Compound & Symmetry & System & Method & Average transverse strain [%] \\
\hline
Y₃Si₆N₁₁ & P4bm, No. 100 & -1% [001] uniaxial strain & DFT (PBE) & 0.141 \\
HfCo₂Si & P4/mmm, No. 123 & -1% [110] uniaxial strain & DFT (PBEsol) & 0.331 \\
Hf8N5 & P-4m2 & +2.4% uniaxial strain along [001] & r2SCAN meta-GGA & -0.520 \\
Ga₂AlAs₃ & P3m1, No. 156 & +2% [112̄0] uniaxial strain & DFT (PBEsol) & -0.500 \\
TiZr₂Al & R3̄m, No. 166 & -0.8% [112̄0] uniaxial strain & DFT (PBE) & 0.336 \\
Bi₂RuFeO₆ & R3, No. 146 & -1.6% [0001] uniaxial strain & r2SCAN meta-GGA & 0.363 \\
In₇GaAsSb₇ & R3m, No. 160 & -1.2% [0001] uniaxial strain & DFT (PBE) & 0.289 \\
NiAs-type TiSb & P63/mmc & +1% uniaxial strain along [0001] & DFT (PBEsol) & -0.451 \\
ScTaSbP & P6̄m2, No. 187 & -2.4% [11̄00] uniaxial strain & DFT (PBEsol) & 0.812 \\
Hg₂STe & P3m1, No. 156 & -1% [0001] uniaxial strain & DFT (PBEsol) & 0.331 \\
MgCdZnO₃ & P3m1, No. 156 & +1.5% [11̄00] uniaxial strain & DFT (PBE) & -0.444 \\
Li₅NCl₂ & R3̄m, No. 166 & +1.5% [11̄00] uniaxial strain & r2SCAN meta-GGA & -0.303 \\